Calculated properties

| compound | space group | system | functional | remark | mean magnitude of the group velocity on the Fermi surface [10⁵ m/s] |
|---|---|---|---|---|---|
| CsCl-type IrAl | - | - | PW91 | doubtful | 3.589 |
| AuGa<sub>2</sub> | P4/mmm | - | GGA-PBEsol | doubtful | 9.387 |
| NiPd<sub>3</sub> | Pm-3m | same cell size and shape as Al<sub>3</sub>Ni | LAK | doubtful | 2.987 |
| GaInNSb | R3m | - | DFT-LDA | doubtful | 10.16 |